ordered Mg0.5Hg0.5Se (Pm)
functional: PBEsol+D3(BJ)
remark: doubtful: it includes the strain energy of another functional's geometry
energy difference ΔE with respect to the Cm ordered configuration: 2.407 meV per atom

Hf2Al2C3 (C2/m)
functional: vdW-DF3-opt1
electronic DOS in a window of about ±0.2 eV centered on the Fermi energy: 0.288 states/eV per atom

WNbPt2 (Cmmm)
functional: SevenNet-l3i5 (machine-learned potential)
remark: without LO-TO splitting
top zone-centre optical mode: 196 cm^-1

Ag7Zr6F31 (R-3), +0.5% uniaxial strain along [11-20]
functional: GGA-PBEsol
energy difference ΔE with respect to the unstrained lattice: 0.077 meV per atom
uniaxial stress (tension positive): 0.396 GPa